First-principles data

crystal	space group	system	theory	remark	result
AgIn2AsS2	I-4m2	-	DFT (LDA)	-	second-order elastic constant C44 24.75 GPa; polycrystalline Poisson's ratio ν (Hill average) 0.366; v_L (polycrystal) 4.147 km s⁻¹; speed of sound (shear waves, polycrystal) 1.909 km s⁻¹; Debye temperature from elastic constants 220.6 K
WTaTe4	R3m	-	rVV10	-	average volume per atom 27.4 Å^3/atom
barium hexafluorogermanate (BaGeF6)	Fm-3m	-	DFT (LDA)	-	m_e* 0.66 m_e
beryllium sulfide (BeS)	P-3m1	-	PBEsol+D3(BJ)	-	calculated lowest direct bandgap 5.492 eV
strontium ruthenium iridium oxide (SrRuIrO6)	P312	-	DFT (r2SCAN)	doubtful	lowest ω_opt(Γ) (< 0 if imaginary) 118.6 1/cm
intermetallic BaMn2Sn2	I4/mmm	[100]–[001] shear strain: +1.5%	DFT-PBEsol	doubtful: a reported test of magnetic order or of stability may not show what is said of it	lowest ω_opt(Γ) (< 0 if imaginary) 29.98 1/cm
yttrium titanium niobium silicide (Y2TiNbSi2)	P-4m2	-	DFT (r2SCAN)	-	average volume per atom 20.7 Å^3/atom
intermetallic ZrNi2Al	P63/mmc	-	WC	-	DOS near E_F (about ±0.2 eV) 0.708 states/eV per atom